DFT results

We ran rev-vdW-DF2 on SiBr3I adsorbed on Mo/Si-terminated tetragonal MoSi2(110) and found that its adsorption-induced change in zero-point energy is -0.01 eV, its total net Bader charge summed over the adsorbate atoms is -0.76 e, its work-function difference between the surface with and without the adsorbate, one adsorbate per 1.25 nm² is 0.60 eV and its largest harmonic frequency of the adsorbed species is 385 cm^-1.
We ran rev-vdW-DF2 on Ir(CH2CHCHCH2)Cp adsorbed on Ir(211) and found that its adsorption-induced change in zero-point energy is -0.09 eV, its total net Bader charge summed over the adsorbate atoms is -0.16 e, its work-function difference between the surface with and without the adsorbate, one adsorbate per 1.82 nm² is -0.87 eV and its largest harmonic frequency of the adsorbed species is 3120 cm^-1.
We ran rev-vdW-DF2 on SiCl3N(CH3)2 adsorbed on Si/Ti-terminated C54-TiSi2(131) (axes a < b < c) and found that its adsorption-induced change in zero-point energy is 0.03 eV, its total net Bader charge summed over the adsorbate atoms is -0.10 e, its work-function difference between the surface with and without the adsorbate, one adsorbate per 1.11 nm² is -0.63 eV and its largest harmonic frequency of the adsorbed species is 3031 cm^-1.
When Cl adatom on Al/Sc-terminated Al<sub>3</sub>Sc(111) is calculated with rev-vdW-DF2, the adsorption-induced change in zero-point energy is 0.02 eV, the total net Bader charge summed over the adsorbate atoms is -0.81 e, the work-function difference between the surface with and without the adsorbate, one adsorbate per 1.16 nm² is 0.10 eV and the largest harmonic frequency of the adsorbed species is 224 cm^-1.
We ran rev-vdW-DF2 on HCOOH* on Ru(0001) and found that its adsorption-induced change in zero-point energy is 0.01 eV, its total net Bader charge summed over the adsorbate atoms is -0.06 e, its work-function difference between the surface with and without the adsorbate, one adsorbate per 1.02 nm² is -0.65 eV and its largest harmonic frequency of the adsorbed species is 3009 cm^-1.
When AlF<sub>3</sub>* on Mo(110) is calculated with rev-vdW-DF2, the adsorption-induced change in zero-point energy is 0.01 eV, the total net Bader charge summed over the adsorbate atoms is -0.48 e, the work-function difference between the surface with and without the adsorbate, one adsorbate per 1.12 nm² is 0.66 eV and the largest harmonic frequency of the adsorbed species is 823 cm^-1.
We ran rev-vdW-DF2 on SiClF<sub>3</sub>/NiSi(111) with mixed Ni/Si termination and found that its adsorption-induced change in zero-point energy is 0.02 eV, its total net Bader charge summed over the adsorbate atoms is -0.05 e, its work-function difference between the surface with and without the adsorbate, one adsorbate per 1.16 nm² is 0.00 eV and its largest harmonic frequency of the adsorbed species is 964 cm^-1.
We ran rev-vdW-DF2 on N(CH<sub>3</sub>)<sub>3</sub> on Al-terminated Al<sub>3</sub>Ta(110) and found that its adsorption-induced change in zero-point energy is 0.07 eV, its total net Bader charge summed over the adsorbate atoms is -0.11 e, its work-function difference between the surface with and without the adsorbate, one adsorbate per 1.4 nm² is -0.78 eV and its largest harmonic frequency of the adsorbed species is 3022 cm^-1.